Calculated properties

Formula	Space group	Functional	Calculated energy band gap [eV]
cubic WPb$_{3}$N$_{4}$	I-43m	DFT-HSE06	1.6
triclinic MoSn$_{4}$O$_{11}$	P-1	DFT-HSE06	3.3
tetragonal Sc$_{4}$SiSe$_{3}$	I4/mmm	DFT-r2SCAN	0.0
orthorhombic ZnCd$_{2}$HgSe$_{4}$	Pmn2$_{1}$	DFT-HSE06	1.3
orthorhombic In$_{2}$SiO$_{5}$	Pnnm	DFT-HSE06	3.9
monoclinic Bi$_{17}$K$_{15}$O$_{32}$	C2	DFT-HSE06	0.6
CsRb3Hf4Ge3O16	P1	r2SCANh	4.7
monoclinic Al$_{3}$RbGeSb$_{2}$	C2/c	DFT-HSE06	0.3